First-principles data

| Formula | Symmetry | Case | Theory | Remark | Result |
|---|---|---|---|---|---|
| 4H-SiC | P63mc | vanadium (V, which isn't a vacancy) on Si's site next to a vacancy of Si, 4H polytype, charge -1, spin 1, on the hexagonal site of Si and the quasi-cubic site of Si, about Cs symmetry, nucleus: C with 3 Si at 1.83 Å, 3.33 Å from the atom with the most spin, mean of 2 alike | r²SCAN on HSE06 geometries | in a test radical the isotropic part was over 25% off the all-electron value | isotropic ¹³C hyperfine coupling a 77.4 MHz; axial ¹³C hyperfine coupling b (A∥ = a + 2b) 22.6 MHz |
| w-AlN | - | complex of B at the Al position and C at the N position, charge 0, spin 1/2, about C1 symmetry, nucleus: C with 1 B at 1.65 Å and 3 Al at 2.00 to 2.10 Å, part of the defect and with the most spin | r²SCAN on HSE06 geometries | in a test radical the isotropic part was over 25% off the all-electron value | isotropic ¹³C hyperfine coupling a 80.5 MHz; axial ¹³C hyperfine coupling b (A∥ = a + 2b) 56.4 MHz |
| zinc-blende BN | - | complex of C at the B position and O at the N position, charge -1, spin 1/2, about Cs symmetry, nucleus: C with 2 N at 1.43 Å and 1 B at 1.58 Å, part of the defect and with the most spin | PBEsol on HSE06 geometries | - | isotropic ¹³C hyperfine coupling a 257 MHz; axial ¹³C hyperfine coupling b (A∥ = a + 2b) 68.4 MHz; net spin on the atom (in its Voronoi cell) 0.587 electrons |
| C | Fd-3m | Ge on C's site next to a vacancy of C, charge +1, spin 1/2, about C2h symmetry, nucleus: C with 4 C at 1.51 to 1.55 Å, 1.51 Å from the atom with the most spin, mean of 4 alike | r²SCAN on HSE06 geometries | in a test radical the isotropic part was over 25% off the all-electron value | isotropic ¹³C hyperfine coupling a -6.76 MHz; axial ¹³C hyperfine coupling b (A∥ = a + 2b) 1.85 MHz |
| α-Al2O3 | R-3c, rhombohedral | complex of C at the Al position and Ga at the Al position, charge +2, spin 1/2, about C1 symmetry, nucleus: C with 3 O at 1.28 to 1.30 Å, part of the defect, 2.87 Å from the atom with the most spin | PBEsol on HSE06 geometries | - | isotropic ¹³C hyperfine coupling a -0.27 MHz; axial ¹³C hyperfine coupling b (A∥ = a + 2b) 0.55 MHz; net spin on the atom (in its Voronoi cell) 0.000 electrons |
| bixbyite In2O3 | Ia-3, cubic | complex of C at the O position and Sn at the In position, charge 0, spin 1/2, on the In site with 6 O at a mean 2.18 Å, about C1 symmetry, nucleus: C with 1 Sn at 2.12 Å and 3 In at 2.15 to 2.40 Å, part of the defect and with the most spin | hybrid DFT (HSE06) | - | isotropic ¹³C hyperfine coupling a 58.2 MHz; axial ¹³C hyperfine coupling b (A∥ = a + 2b) 58.0 MHz; net spin on the atom (in its Voronoi cell) 0.714 electrons; net s spin on the atom (in its PAW sphere) 0.020 electrons; net p spin on the atom (in its PAW sphere) 0.337 electrons |